Task: estimate the r2SCAN with half a core hole result for an O atom (neighbours Ga at 1.88 Å (which has 5 O), Ga at 1.91 Å (5 O), In at 2.14 Å (4 O)) in amorphous In-Ga-O with In:Ga = 1:5 (defect-free, melt-quenched sample 7, broadened by 1 eV, energy scale aligned to the experimental peak of ZnO) (remark: not checked against measurements; a learned potential made the glass).
Answer: oxygen K-edge photoabsorption cross section at peak 1 of 3 1.38 Mb, oxygen K-edge photoabsorption cross section at peak 2 of 3 0.61 Mb and O K-edge XAS peak height (absolute cross section, 3rd of 3 peaks) 0.51 Mb

Task: estimate the r2SCAN with half a core hole result for an O atom (neighbours Zn at 2.07 Å (which has 5 O), In at 2.08 Å (5 O), In at 2.10 Å (6 O), In at 2.20 Å (6 O)) in amorphous In-Zn-O with In:Zn = 5:1 (defect-free, melt-quenched sample 1, broadened by 1 eV, energy scale aligned to the experimental peak of ZnO) (remark: not checked against measurements; a learned potential made the glass).
Answer: oxygen K-edge photoabsorption cross section at peak 1 of 3 0.97 Mb, oxygen K-edge photoabsorption cross section at peak 2 of 3 0.80 Mb and O K-edge XAS peak height (absolute cross section, 3rd of 3 peaks) 0.81 Mb

Task: estimate the r2SCAN with half a core hole result for an O atom (neighbours Ga at 1.87 Å (which has 5 O), In at 2.10 Å (5 O), In at 2.17 Å (6 O), In at 2.47 Å (6 O)) in amorphous In-Ga-O with In:Ga = 1:2 (defect-free, melt-quenched sample 5, broadened by 1 eV, energy scale aligned to the experimental peak of ZnO) (remark: not checked against measurements; a learned potential made the glass).
Answer: oxygen K-edge photoabsorption cross section at peak 1 of 3 1.11 Mb, oxygen K-edge photoabsorption cross section at peak 2 of 3 0.86 Mb and O K-edge XAS peak height (absolute cross section, 3rd of 3 peaks) 0.86 Mb

Q: What does r2SCAN with a full core hole give for an O atom (neighbours Zn at 1.97 Å (which has 4 O), Zn at 2.01 Å (4 O), Zn at 2.01 Å (4 O), Zn at 2.10 Å (4 O); 2.02 Å from the defect) at an O vacancy (charge +2; the missing O was bonded to 4 Zn; nearest metals Zn at 1.9 Å, Zn at 2.0 Å, Zn at 2.1 Å, Zn at 2.9 Å and Zn at 3.3 Å) in amorphous In-Zn-O with In:Zn = 1:5 (spectral broadening 1 eV, measured ZnO peak used as the energy calibration standard) (remark: not checked against measurements; a learned potential made the glass)?
A: The oxygen K-edge photoabsorption cross section at peak 1 of 2 is 1.27 Mb and the oxygen K-edge photoabsorption cross section at peak 2 of 2 is 0.44 Mb.

Task: estimate the LAK with a full core hole on r2SCAN geometries result for an O atom (neighbours Ga at 1.80 Å (which has 4 O), In at 2.17 Å (5 O), In at 2.29 Å (5 O)) in low-density non-crystalline InGaZnO4 (mass density 4.75 g/cm³) (defect-free, melt-quenched sample 6, broadened by 1 eV, energy scale aligned to the experimental peak of ZnO) (remark: not checked against measurements; a learned potential made the glass).
Answer: oxygen K-edge photoabsorption cross section at peak 1 of 4 0.97 Mb, oxygen K-edge photoabsorption cross section at peak 2 of 4 0.57 Mb, O K-edge XAS peak height (absolute cross section, 3rd of 4 peaks) 0.73 Mb and σ_peak (O K-edge, peak 4 of 4) 0.40 Mb

Q: What does r2SCAN with half a core hole give for an O atom (neighbours Ga at 1.83 Å (which has 4 O), Zn at 1.97 Å (4 O), In at 2.05 Å (5 O), Zn at 2.42 Å (6 O)) in amorphous InGaZnO_x (In/Ga/Zn molar ratio 3/1/2) (defect-free, melt-quenched sample 6, broadened by 1 eV, energy scale aligned to the experimental peak of ZnO) (remark: not checked against measurements; a learned potential made the glass)?
A: The oxygen K-edge photoabsorption cross section at peak 1 of 2 is 1.22 Mb and the oxygen K-edge photoabsorption cross section at peak 2 of 2 is 0.83 Mb.

Task: estimate the LAK with a full core hole on r2SCAN geometries result for an O atom (neighbours Ga at 1.84 Å (which has 4 O), In at 2.06 Å (6 O), Zn at 2.07 Å (5 O)) in amorphous InGaZnO_x (In/Ga/Zn molar ratio 2/3/1) (quenched configuration 5, free of defects, after an energy-lowering rearrangement, broadening width 1 eV, measured ZnO peak used as the energy calibration standard) (remark: not checked against measurements; a learned potential made the glass).
Answer: oxygen K-edge photoabsorption cross section at peak 1 of 4 0.98 Mb, oxygen K-edge photoabsorption cross section at peak 2 of 4 0.85 Mb, O K-edge XAS peak height (absolute cross section, 3rd of 4 peaks) 0.45 Mb and σ_peak (O K-edge, peak 4 of 4) 0.50 Mb

Task: estimate the LAK with a full core hole on r2SCAN geometries result for an O atom (neighbours Zn at 1.86 Å (which has 3 O), Ga at 1.87 Å (4 O), Ga at 1.89 Å (4 O); 3.33 Å from the defect) at an O vacancy (charge +2; the missing O was bonded to 2 In and 1 Ga; nearest metals In at 2.3 Å, In at 2.3 Å, Ga at 3.2 Å, Ga at 3.3 Å and Ga at 3.3 Å) in amorphous In-Ga-Zn oxide (In:Ga:Zn = 1:1:2) (1 eV broadening, energy scale calibrated to ZnO's measured peak) (remark: not checked against measurements; a learned potential made the glass; includes a lasting rearrangement of the glass).
Answer: oxygen K-edge photoabsorption cross section at peak 1 of 4 0.96 Mb, oxygen K-edge photoabsorption cross section at peak 2 of 4 0.96 Mb, O K-edge XAS peak height (absolute cross section, 3rd of 4 peaks) 0.76 Mb and σ_peak (O K-edge, peak 4 of 4) 0.38 Mb

Task: estimate the r2SCAN with half a core hole result for an O atom (neighbours Ga at 1.87 Å (which has 4 O), Ga at 1.99 Å (5 O), In at 2.06 Å (4 O); 3.91 Å from the defect) at an O vacancy (charge 0; the missing O was bonded to 3 Ga; nearest metals Ga at 1.4 Å, Ga at 1.9 Å, Ga at 2.3 Å, In at 3.4 Å and Ga at 3.7 Å) in amorphous In-Ga-O with In:Ga = 1:1 (spectral broadening 1 eV, measured ZnO peak used as the energy calibration standard) (remark: not checked against measurements; a learned potential made the glass).
Answer: oxygen K-edge photoabsorption cross section at peak 1 of 5 0.94 Mb, oxygen K-edge photoabsorption cross section at peak 2 of 5 0.82 Mb, O K-edge XAS peak height (absolute cross section, 3rd of 5 peaks) 0.74 Mb, σ_peak (O K-edge, peak 4 of 5) 0.96 Mb and σ_peak (O K-edge, peak 5 of 5) 0.64 Mb

Task: estimate the LAK with a full core hole on r2SCAN geometries result for an O atom (neighbours Ga at 1.81 Å (which has 4 O), Ga at 1.84 Å (4 O), Zn at 2.04 Å (4 O)) in amorphous Ga-Zn-O with Ga:Zn = 2:1 (defect-free, melt-quenched sample 1, broadened by 1 eV, energy scale aligned to the experimental peak of ZnO) (remark: not checked against measurements; a learned potential made the glass).
Answer: oxygen K-edge photoabsorption cross section at peak 1 of 3 1.28 Mb, oxygen K-edge photoabsorption cross section at peak 2 of 3 0.57 Mb and O K-edge XAS peak height (absolute cross section, 3rd of 3 peaks) 0.38 Mb

Task: estimate the r2SCAN with a full core hole result for an O atom (neighbours Ga at 2.00 Å (which has 5 O), In at 2.03 Å (5 O), In at 2.22 Å (6 O); 2.71 Å from the defect) at an O vacancy (charge 0; the missing O was bonded to 2 In and 1 Ga; nearest metals In at 1.7 Å, Ga at 1.9 Å, In at 2.4 Å, In at 3.4 Å and In at 3.4 Å) in amorphous In-Ga oxide (In:Ga = 2:1) (1 eV broadening, energy scale calibrated to ZnO's measured peak) (remark: not checked against measurements; a learned potential made the glass; it may ionize in a larger cell).
Answer: oxygen K-edge photoabsorption cross section at peak 1 of 3 0.76 Mb, oxygen K-edge photoabsorption cross section at peak 2 of 3 0.97 Mb and O K-edge XAS peak height (absolute cross section, 3rd of 3 peaks) 0.29 Mb

Task: estimate the LAK with a full core hole on r2SCAN geometries result for an O atom (neighbours In at 2.00 Å (which has 4 O), In at 2.12 Å (6 O), In at 2.16 Å (6 O); 2.0 Å from the defect) at an O vacancy (charge +2; the missing O was bonded to 3 In and 1 Zn; nearest metals In at 2.0 Å, Zn at 2.4 Å, In at 2.5 Å, In at 2.6 Å and Zn at 3.2 Å) in amorphous In-Zn-O with In:Zn = 2:1 (spectral broadening 1 eV, measured ZnO peak used as the energy calibration standard) (remark: not checked against measurements; a learned potential made the glass).
Answer: oxygen K-edge photoabsorption cross section at peak 1 of 3 0.99 Mb, oxygen K-edge photoabsorption cross section at peak 2 of 3 0.55 Mb and O K-edge XAS peak height (absolute cross section, 3rd of 3 peaks) 0.55 Mb

Task: estimate the r2SCAN with half a core hole result for an O atom (neighbours Zn at 1.97 Å (which has 4 O), Zn at 1.99 Å (4 O), In at 2.11 Å (5 O), In at 2.23 Å (6 O)) in amorphous In-Zn oxide (In:Zn = 1:2) (defect-free, quenched sample 6, 1 eV broadening, energy scale calibrated to ZnO's measured peak) (remark: not checked against measurements; a learned potential made the glass).
Answer: oxygen K-edge photoabsorption cross section at peak 1 of 4 1.04 Mb, oxygen K-edge photoabsorption cross section at peak 2 of 4 0.92 Mb, O K-edge XAS peak height (absolute cross section, 3rd of 4 peaks) 0.86 Mb and σ_peak (O K-edge, peak 4 of 4) 0.54 Mb

Q: What does LAK with a full core hole on r2SCAN geometries give for an O atom (neighbours Ga at 1.86 Å (which has 5 O), Ga at 2.05 Å (5 O), In at 2.13 Å (5 O); 1.92 Å from the defect) at an O vacancy (charge +2; the missing O was bonded to 3 Ga; nearest metals Ga at 1.8 Å, Ga at 2.1 Å, Ga at 2.3 Å, In at 2.8 Å and Ga at 3.3 Å) in amorphous In-Ga-Zn oxide (In:Ga:Zn = 1:4:1) (1 eV broadening, energy scale calibrated to ZnO's measured peak) (remark: not checked against measurements; a learned potential made the glass; includes a lasting rearrangement of the glass)?
A: The oxygen K-edge photoabsorption cross section at peak 1 of 3 is 1.04 Mb, the oxygen K-edge photoabsorption cross section at peak 2 of 3 is 0.62 Mb and the O K-edge XAS peak height (absolute cross section, 3rd of 3 peaks) is 0.42 Mb.

Task: estimate the r2SCAN with half a core hole result for an O atom (neighbours Zn at 1.94 Å (which has 3 O), Zn at 2.01 Å (4 O), Zn at 2.02 Å (4 O), Zn at 2.15 Å (4 O); 1.52 Å from the defect) at an O vacancy (charge +2; the missing O was bonded to 4 Zn; nearest metals Zn at 1.8 Å, Zn at 1.9 Å, Zn at 2.0 Å, Zn at 2.1 Å and Zn at 3.0 Å) in amorphous In-Zn-O with In:Zn = 1:3 (spectral broadening 1 eV, measured ZnO peak used as the energy calibration standard) (remark: not checked against measurements; a learned potential made the glass).
Answer: oxygen K-edge photoabsorption cross section at peak 1 of 3 1.09 Mb, oxygen K-edge photoabsorption cross section at peak 2 of 3 0.98 Mb and O K-edge XAS peak height (absolute cross section, 3rd of 3 peaks) 0.67 Mb

Task: estimate the LAK with a full core hole on r2SCAN geometries result for an O atom (of a hydroxyl; neighbours Zn at 1.93 Å (which has 4 O), Zn at 1.94 Å (4 O); H at 0.983 Å; 0.98 Å from the defect) at interstitial H (charge +1; as a hydroxyl; nearest metals Zn at 2.4 Å, Ga at 2.5 Å, Zn at 2.5 Å, In at 2.9 Å and In at 3.1 Å) in amorphous InGaZnO_x (In/Ga/Zn molar ratio 3/2/1) (spectral broadening 1 eV, measured ZnO peak used as the energy calibration standard) (remark: not checked against measurements; a learned potential made the glass).
Answer: oxygen K-edge photoabsorption cross section at peak 1 of 3 1.26 Mb, oxygen K-edge photoabsorption cross section at peak 2 of 3 0.74 Mb and O K-edge XAS peak height (absolute cross section, 3rd of 3 peaks) 0.50 Mb